Relaxed structures from a DFT study of Ga on Si's site next to Sn on Si's site in Si (Fd-3m)

They can include metastable forms and reference structures, such as a clean host or a free molecule. Learned potentials proposed many of the starting structures, and made any amorphous part.

A periodic cell (GaSi254Sn, net moment 1 μB), relaxed in r2SCAN:
256
Lattice="-10.8885 10.8885 10.8885 10.8885 -10.8885 10.8885 10.8885 10.8885 -10.8885" pbc="T T T"
Si 9.527 9.528 -9.528
Si 10.892 8.171 -8.167
Si 8.165 10.888 -8.167
Si 9.532 6.814 -6.807
Si 6.806 14.966 -6.801
Si 8.156 8.167 -5.455
Si 5.445 5.448 -5.442
Si 13.609 8.165 -5.446
Si 8.167 13.606 -5.443
Si 5.446 16.305 -5.416
Si 4.085 4.1 -4.066
Si 9.528 4.084 -4.083
Si 6.803 6.808 -4.083
Si 12.245 6.804 -4.089
Si 4.082 9.527 -4.083
Si 9.508 9.529 -4.101
Si 6.796 12.248 -4.088
Si 4.081 14.954 -4.064
Si 5.445 2.724 -2.718
Si 16.332 2.722 -2.722
Si 8.162 5.443 -2.723
Si 13.604 5.424 -2.742
Si 2.721 5.456 -2.71
Si 5.443 8.168 -2.721
Si 10.86 8.164 -2.75
Si 2.722 10.888 -2.722
Si 8.153 10.888 -2.733
Si 5.443 13.6 -2.712
Si 2.722 16.322 -2.709
Si 4.082 1.362 -1.361
Si 9.532 1.36 -1.352
Si 14.972 1.36 -1.361
Si 1.361 4.082 -1.363
Si 6.803 4.083 -1.358
Si 12.245 4.077 -1.362
Si 4.084 6.812 -1.354
Si 9.521 6.803 -1.363
Si 14.966 6.778 -1.387
Si 1.361 9.527 -1.361
Si 6.804 9.527 -1.361
Si 12.206 9.53 -1.399
Si 4.082 12.243 -1.354
Si 9.51 12.249 -1.377
Si 1.362 14.966 -1.353
Si 6.802 14.971 -1.36
Si 13.488 8.073 -0.093
Si -0.001 0 0
Si 10.892 -0.001 0.005
Si 16.328 0.001 0.004
Si 2.721 2.722 0
Si 8.156 2.711 0.001
Si 13.609 2.72 -0.001
Si -0.001 5.444 0
Si 5.443 5.445 0.002
Si 10.86 5.417 -0.002
Si 16.325 5.446 0.007
Si 2.721 8.17 0.004
Si 8.164 8.166 0
Si 0.001 10.889 -0.001
Si 5.444 10.886 0.003
Si 10.864 10.897 -0.016
Si 2.723 13.606 0.005
Si 8.162 13.612 -0.001
Si 0.01 16.343 0.001
Si 4.081 -1.36 1.36
Si 9.527 -1.361 1.362
Si 14.97 -1.362 1.363
Si 1.364 1.357 1.36
Si 6.798 1.354 1.362
Si 12.25 1.361 1.363
Si 17.694 1.36 1.361
Si -1.349 4.07 1.36
Si 4.082 4.083 1.361
Si 9.508 4.065 1.363
Si 14.969 4.078 1.364
Si 1.361 6.805 1.361
Si 6.804 6.805 1.361
Si 12.206 6.767 1.364
Si -1.356 9.53 1.364
Si 4.084 9.529 1.363
Si 9.526 9.527 1.361
Si 1.361 12.248 1.363
Si 6.805 12.25 1.362
Si -1.344 14.991 1.363
Si 4.083 14.972 1.362
Si 1.367 17.701 1.362
Si 5.44 -2.718 2.723
Si 10.888 -2.722 2.722
Si 2.722 -0.001 2.723
Si 8.166 -0.001 2.722
Si 13.611 0 2.721
Si 0.007 2.714 2.724
Si 5.439 2.718 2.721
Si 10.887 2.721 2.722
Si 16.334 2.72 2.723
Si -2.702 5.424 2.729
Si 2.722 5.444 2.722
Si 8.153 5.433 2.722
Si 13.61 5.442 2.723
Si 10.864 8.15 2.731
Si 0.001 8.165 2.723
Si 5.444 8.169 2.72
Si -2.72 10.889 2.722
Si 2.721 10.888 2.721
Si 8.165 10.888 2.722
Si 0 13.611 2.722
Si 5.444 13.611 2.722
Si -2.712 16.345 2.722
Si 2.722 16.333 2.722
Si 4.083 -4.084 4.083
Si 9.528 -4.085 4.083
Si 14.97 -4.084 4.084
Si 1.362 -1.359 4.083
Si 6.805 -1.361 4.083
Si 12.253 -1.363 4.08
Si 17.686 -1.36 4.077
Si -1.361 1.359 4.083
Si 4.081 1.36 4.083
Si 9.528 1.36 4.082
Si 14.969 1.361 4.082
Si 1.362 4.082 4.083
Si 6.796 4.078 4.082
Si 12.247 4.082 4.085
Si -1.356 6.804 4.087
Si 4.082 6.812 4.077
Si 9.51 6.789 4.083
Si 14.969 6.767 4.127
Si -4.046 9.53 4.127
Si 1.361 9.529 4.082
Si 6.805 9.528 4.084
Si 12.212 9.472 4.121
Si 4.084 12.246 4.08
Si -1.361 12.251 4.085
Si -4.068 14.989 4.083
Si 1.361 14.971 4.082
Si 5.443 -5.445 5.445
Si 8.166 -2.722 5.445
Si 13.61 -2.722 5.445
Si -0.001 -0.001 5.444
Si 5.445 0.001 5.443
Si 10.896 0.002 5.437
Si 16.327 -0.001 5.44
Si 2.722 2.723 5.444
Si 8.167 2.724 5.44
Si 13.61 2.721 5.445
Si 0.004 5.443 5.446
Si 10.886 5.444 5.446
Si 5.443 5.454 5.433
Si 2.722 8.171 5.44
Si 8.162 8.165 5.446
Si 0 10.888 5.445
Si 5.444 10.889 5.445
Si -2.722 13.612 5.446
Si 2.72 13.603 5.437
Si -0.002 16.332 5.44
Si 13.601 8.15 5.468
Si -2.695 8.164 5.472
Si -5.428 10.897 5.468
Si 10.87 10.873 5.463
Si 6.804 -4.082 6.807
Si 12.249 -4.085 6.805
Si 4.08 -1.359 6.8
Si 9.54 -1.362 6.793
Si 1.359 1.363 6.805
Si 6.806 1.365 6.799
Si 12.251 1.36 6.805
Si -1.362 4.083 6.804
Si 4.081 4.102 6.788
Si 9.526 4.082 6.806
Si -4.081 6.803 6.811
Si 1.362 6.814 6.8
Si 6.802 6.807 6.805
Si 12.249 6.789 6.823
Si -6.805 9.527 6.806
Si -1.344 9.529 6.824
Si 4.083 9.528 6.805
Si 9.51 9.525 6.823
Si -4.068 12.25 6.823
Si 1.361 12.248 6.805
Si 6.806 12.249 6.805
Si 4.084 14.959 6.793
Si 8.186 0.006 8.146
Si 5.446 2.75 8.139
Si 8.165 -5.443 8.168
Si 5.437 -2.715 8.169
Si 10.888 -2.722 8.166
Si 2.721 0 8.164
Si -0.002 2.724 8.166
Si 10.892 2.724 8.165
Si -2.721 5.443 8.171
Si 8.167 5.448 8.165
Si 2.721 5.457 8.156
Si -5.445 8.166 8.168
Si 0.011 8.167 8.177
Si 5.442 8.167 8.168
Si 10.886 8.165 8.17
Si -8.166 10.888 8.167
Si -2.712 10.889 8.179
Si 2.722 10.888 8.167
Si 8.154 10.889 8.178
Si -0.002 13.607 8.165
Si 9.527 -9.528 9.526
Si 6.803 -6.804 9.529
Si 9.525 -4.082 9.529
Si 6.832 -1.356 9.501
Si 4.08 1.404 9.49
Si 9.533 1.365 9.526
Si 1.361 4.1 9.512
Si 6.807 4.089 9.525
Si -6.806 6.805 9.529
Si -1.361 6.808 9.529
Si 4.082 6.806 9.527
Si 9.527 6.807 9.53
Si -9.529 9.528 9.527
Si -4.083 9.528 9.529
Si 1.367 9.528 9.534
Si 6.798 9.526 9.535
Si 5.537 0.122 10.796
Si 8.166 -8.166 10.889
Si 8.164 -2.715 10.896
Si 2.713 2.745 10.872
Si 8.193 2.75 10.886
Si -5.446 5.445 10.89
Si -0.002 5.448 10.887
Si 5.443 5.445 10.889
Si -8.165 8.17 10.888
Si -2.724 8.168 10.89
Si 2.724 8.166 10.892
Si 8.165 8.167 10.89
Si -5.448 10.886 10.888
Sn 4.089 -1.368 12.243
Si 1.323 1.398 12.195
Si -1.379 4.1 12.247
Si 4.083 4.083 12.249
Si -4.091 6.812 12.249
Si 6.805 6.806 12.25
Si 6.831 -4.11 12.255
Si 6.843 1.404 12.252
Si 1.36 6.805 12.25
Si -0.019 2.74 13.595
Si 5.46 2.746 13.62
Si 2.722 5.445 13.61
Si -2.734 5.456 13.611
Si 5.44 8.166 13.609
Si 5.537 -2.815 13.733
Ga 2.565 0.156 13.767
Si -1.352 1.355 14.966
Si 4.138 1.398 15.009
Si -4.082 4.083 14.972
Si 1.367 4.073 14.966
Si -2.718 2.719 16.329
Si 0.003 5.44 16.329
Si 2.737 2.74 16.351
Si 1.367 1.355 17.684
Si -1.359 4.08 17.691
Si 0.003 2.719 19.051

A periodic cell (GaSi254Sn, charge -1), relaxed in r2SCAN:
256
Lattice="-10.8885 10.8885 10.8885 10.8885 -10.8885 10.8885 10.8885 10.8885 -10.8885" pbc="T T T"
Si 9.527 9.527 -9.528
Si 10.89 8.168 -8.166
Si 9.526 6.806 -6.807
Si 9.523 12.248 -6.811
Si 8.157 8.167 -5.452
Si 10.88 10.89 -5.453
Si 10.888 5.444 -5.446
Si 5.445 5.453 -5.436
Si 5.443 10.888 -5.444
Si 8.167 13.608 -5.444
Si 5.443 16.304 -5.416
Si 4.083 4.098 -4.069
Si 9.526 4.082 -4.084
Si 6.803 6.811 -4.079
Si 12.248 6.804 -4.086
Si 4.082 9.528 -4.083
Si 9.513 9.528 -4.098
Si 6.805 12.248 -4.081
Si 4.083 14.952 -4.064
Si 5.444 2.722 -2.723
Si 16.332 2.724 -2.722
Si 8.163 5.444 -2.723
Si 13.612 5.425 -2.742
Si 2.723 5.453 -2.713
Si 5.444 8.171 -2.718
Si 10.868 8.169 -2.742
Si 2.72 10.888 -2.722
Si 8.167 10.888 -2.722
Si 5.444 13.598 -2.71
Si 2.721 16.331 -2.721
Si 14.973 1.362 -1.359
Si 1.367 4.079 -1.359
Si 6.803 4.081 -1.361
Si 12.247 4.081 -1.364
Si 4.083 6.811 -1.355
Si 9.524 6.803 -1.364
Si 14.968 6.783 -1.392
Si 6.806 9.529 -1.359
Si 12.227 9.525 -1.392
Si 4.081 12.243 -1.354
Si 1.36 14.973 -1.361
Si 13.511 8.068 -0.082
Si 0 0 0
Si 10.888 0 0.001
Si 16.33 0.001 0.002
Si 2.726 2.719 0
Si 8.153 2.71 0
Si 13.609 2.723 0
Si 0.008 5.437 -0.002
Si 5.444 5.444 0.001
Si 10.86 5.416 0.001
Si 2.719 8.17 0.002
Si 8.167 8.166 0
Si 5.444 10.887 0.002
Si 2.72 13.61 0.001
Si 0.017 16.351 0.002
Si 4.085 -1.359 1.362
Si 9.527 -1.36 1.362
Si 1.367 1.355 1.361
Si 6.798 1.355 1.363
Si 12.249 1.362 1.361
Si 17.692 1.362 1.36
Si -1.346 4.07 1.361
Si 4.083 4.083 1.362
Si 9.508 4.064 1.36
Si 14.972 4.083 1.361
Si 1.359 6.806 1.361
Si 6.805 6.805 1.361
Si 12.212 6.769 1.354
Si 4.081 9.53 1.359
Si 9.527 9.528 1.361
Si 1.357 12.25 1.36
Si 6.806 12.248 1.36
Si -1.336 14.997 1.357
Si 4.082 14.972 1.361
Si 1.372 17.705 1.361
Si 5.442 -2.719 2.725
Si 10.89 -2.723 2.72
Si 2.725 -0.001 2.725
Si 8.166 -0.001 2.724
Si 13.617 0.001 2.716
Si 19.051 0 2.718
Si 0.008 2.713 2.721
Si 5.443 2.722 2.724
Si 10.886 2.721 2.722
Si 16.333 2.723 2.723
Si -2.703 5.425 2.72
Si 2.721 5.446 2.72
Si 8.164 5.442 2.722
Si 13.611 5.444 2.721
Si -0.004 8.169 2.719
Si 5.444 8.173 2.716
Si 10.888 8.167 2.721
Si -2.715 10.902 2.727
Si 2.719 10.887 2.719
Si 8.167 10.889 2.723
Si -0.001 13.613 2.723
Si 5.443 13.607 2.718
Si -2.72 16.333 2.723
Si 2.723 16.335 2.723
Si 4.083 -4.083 4.085
Si 9.526 -4.081 4.082
Si 14.971 -4.085 4.083
Si 1.361 -1.361 4.085
Si 6.805 -1.36 4.087
Si 12.261 -1.361 4.072
Si 17.687 -1.361 4.077
Si 4.084 1.361 4.087
Si 9.528 1.361 4.084
Si 14.972 1.362 4.083
Si -4.081 4.081 4.086
Si 1.362 4.082 4.082
Si 6.805 4.084 4.084
Si 12.25 4.083 4.083
Si -1.359 6.804 4.084
Si 4.083 6.817 4.072
Si 9.527 6.806 4.083
Si 14.978 6.769 4.12
Si -4.053 9.525 4.106
Si 1.359 9.527 4.083
Si 6.805 9.528 4.083
Si 12.212 9.535 4.12
Si -1.352 12.245 4.092
Si 4.083 12.244 4.077
Si -4.088 14.981 4.092
Si 1.362 14.97 4.082
Si 6.803 14.968 4.077
Si 10.888 -5.442 5.445
Si 2.725 -2.719 5.448
Si 8.168 -2.723 5.444
Si 13.612 -2.723 5.442
Si 5.445 0.002 5.449
Si 10.906 -0.001 5.426
Si 2.721 2.725 5.444
Si 8.163 2.719 5.447
Si 13.61 2.721 5.446
Si 0.002 5.444 5.445
Si 10.887 5.444 5.445
Si 5.442 5.462 5.426
Si 2.721 8.168 5.442
Si 8.164 8.166 5.446
Si 5.444 10.888 5.444
Si -2.722 13.611 5.442
Si 2.723 13.602 5.436
Si 8.163 13.611 5.445
Si 5.445 16.325 5.436
Si -2.703 8.169 5.464
Si 0.008 10.89 5.452
Si 10.859 10.888 5.473
Si 9.526 -6.805 6.806
Si 6.8 -4.092 6.796
Si 12.25 -4.081 6.807
Si 4.084 -1.359 6.812
Si 9.552 -1.357 6.78
Si 1.352 1.357 6.796
Si 6.805 1.361 6.813
Si 12.249 1.361 6.805
Si -1.361 4.082 6.806
Si 4.087 4.109 6.78
Si 9.526 4.082 6.806
Si -4.081 6.803 6.808
Si 1.362 6.806 6.807
Si 6.805 6.805 6.805
Si 12.25 6.806 6.805
Si -6.805 9.528 6.806
Si -1.346 9.528 6.819
Si 4.083 9.527 6.806
Si 9.508 9.528 6.825
Si -4.085 12.249 6.802
Si 1.367 12.248 6.809
Si 6.803 12.25 6.807
Si 4.083 14.958 6.79
Si 8.194 -0.018 8.139
Si 5.426 2.75 8.139
Si 10.888 -8.166 8.169
Si 8.167 -5.442 8.166
Si 5.457 -2.727 8.159
Si 10.888 -2.723 8.164
Si 2.717 0.014 8.159
Si 0.002 2.723 8.166
Si 10.885 2.719 8.17
Si -2.722 5.444 8.169
Si 2.721 5.444 8.164
Si 8.163 5.441 8.17
Si -5.444 8.166 8.166
Si 0.008 8.167 8.175
Si 5.443 8.165 8.167
Si 10.886 8.166 8.168
Si -8.168 10.889 8.166
Si -2.723 10.888 8.165
Si 2.726 10.888 8.17
Si 8.153 10.889 8.179
Si -0.001 13.608 8.166
Si 9.525 -9.527 9.53
Si 6.804 -6.801 9.529
Si 9.536 -4.092 9.532
Si 6.851 -1.379 9.481
Si 12.246 -1.36 9.527
Si -1.358 1.36 9.529
Si 4.064 1.408 9.481
Si 9.519 1.361 9.528
Si -4.083 4.081 9.53
Si 1.352 4.093 9.532
Si 6.805 4.075 9.528
Si -6.805 6.805 9.527
Si -1.366 6.811 9.529
Si 4.083 6.802 9.527
Si 9.528 6.805 9.527
Si -9.528 9.528 9.527
Si -4.085 9.529 9.526
Si 1.367 9.527 9.534
Si 6.798 9.526 9.534
Si -6.804 12.248 9.526
Si -1.363 12.248 9.527
Ga 5.569 0.125 10.763
Si 8.166 -8.165 10.889
Si 5.442 -5.44 10.89
Si 8.174 -2.727 10.875
Si 0.004 -0.002 10.891
Si 10.883 0.001 10.887
Si -2.721 2.722 10.889
Si 2.717 2.73 10.875
Si 8.194 2.75 10.906
Si -5.445 5.444 10.889
Si 5.445 5.44 10.887
Si -0.008 5.453 10.887
Si -8.16 8.173 10.888
Si -2.726 8.171 10.889
Si 2.725 8.164 10.89
Si 8.165 8.165 10.89
Si -5.447 10.887 10.888
Si 9.521 -1.359 12.248
Sn 4.1 -1.343 12.232
Si -1.375 4.099 12.249
Si 4.084 4.077 12.248
Si -4.09 6.812 12.25
Si 1.361 6.804 12.25
Si 6.805 6.802 12.249
Si 4.085 9.526 12.247
Si 6.836 -4.106 12.253
Si 1.338 1.392 12.253
Si 6.851 1.408 12.268
Si -0.02 2.742 13.609
Si 5.457 2.73 13.616
Si 2.724 5.441 13.608
Si -2.731 5.453 13.61
Si 5.442 8.164 13.607
Si 5.526 -2.821 13.709
Si 2.623 0.083 13.709
Si -1.364 1.364 14.974
Si 4.08 1.392 14.994
Si 1.36 4.086 14.973
Si 2.722 -2.721 16.333
Si 5.442 -0.002 16.329
Si 2.724 2.742 16.352
Si 1.358 1.364 17.696
